Computed values

Calculations on sulfur substituting for nitrogen in Hf<sub>6</sub>NO [P-31c] (1 in every 4 substituted) with r²SCAN yield a density of states within about 0.4 eV of the Fermi level of 0.507 states/eV per atom.

With HSE06, we obtain for phosphorus substituting for oxygen (4-fold site) in orthorhombic perovskite LaScO<sub>3</sub> (1 in every 24 substituted) a substitution energy of 7.75 eV.